| crystal | case | method | remark | ³¹P Fermi contact hyperfine constant [MHz] | ³¹P anisotropic hyperfine coupling constant b (A∥ = a + 2b) [MHz] |
|---|---|---|---|---|---|
| zinc-blende gallium phosphide | germanium substitutional on phosphorus (Ge_P), charge 0, spin 1/2, about C1 symmetry, nucleus: P with 4 Ga at 2.36 to 2.39 Å, 3.8 Å from the atom with the most spin | DD-PBE0 on HSE06 geometries | sensitive to the k-mesh; the isotropic part lacks core polarization | 28.7 | 21.8 |